r²SCAN+rVV10 gives the reaction Cl* + H* → HCl(g) (recombinative desorption) at neighbouring atoms of two dimers in one row (Ge-Cl and Ge-H) on otherwise clean Ge(001)-2×1, strained by −3.0% in its plane (2.41 nm² cell) (remark: this method missed its lab check on barriers; a state with two lone dangling bonds may have a lower, spin-polarized form) an activation barrier of 1.29 eV, a reverse barrier (from the adsorbed products) of 0.00 eV and an overall barrier (largest rise from any state to a later one, desorption included) of 1.72 eV.

HSE06 on r²SCAN geometries predicts that an O atom (bonded to 2 Ga and 1 Zn; 3.24 Å from the defect) at an O vacancy (charge +2; the missing O was bonded to 2 Ga and 1 Zn; nearest metals Zn at 2.7 Å, Ga at 2.7 Å, Ga at 3.1 Å, Zn at 3.7 Å and Ga at 3.8 Å) in non-crystalline Ga-Zn oxide of metal composition Ga:Zn = 1:1 (remark: such values missed their lab check; a learned potential made the glass) has a quadrupole coupling C_Q of ¹⁷O of 6.98 MHz.